DFT results

compound, space group, method, result
LiZr₂Pt₃As₃, No. 44, r²SCAN+rVV10, atomic volume 19 Å3/atom
rubidium zinc phosphate (RbZnPO₄), No. 4, r²SCAN+rVV10, mass per unit volume 3.92 g cm⁻³; energy relative to competing phases -65 meV atom⁻¹; cohesive energy E_c 4.84 eV per atom